Simulation summary

## rhombohedral Al4C3 (space group R-3m), -1% biaxial strain in the (0001) plane
GGA-PBEsol results
elastic stiffness c33: 377.4 GPa
elastic stiffness c44: 104.9 GPa
strain-induced change in total energy: 3.348 meV/atom
mean in-plane stress (negative in compression): -4.551 GPa
Poisson's ratio from the Hill-averaged bulk and shear moduli: 0.229
polycrystalline P-wave velocity: 10.48 km/s

## Ti2CuGa (space group P4/mmm)
GGA-PBEsol results
basal-plane resistivity scaling figure of merit (ρ_0λ): 8.556 10⁻¹⁶ Ω m²
ρ_0 × λ (∥ c): 20.23 10⁻¹⁶ Ω m²
Poisson's ratio from the Hill-averaged bulk and shear moduli: 0.308
polycrystalline P-wave velocity: 5.734 km/s
transverse sound velocity v_t of the polycrystalline aggregate: 3.020 km/s
Debye temperature from elastic constants: 413.0 K

## ZrIr3 (space group P63/mmc)
PET-OMat-S (machine-learned potential) results
E_form: -0.70 eV/atom

## NiCuSn (space group P3m1)
DFT-LDA results
D(E) averaged from about 0.2 eV below to about 0.2 eV above E_F: 0.540 states/eV per atom
Fermi-surface average of v_F: 5.846 10⁵ m/s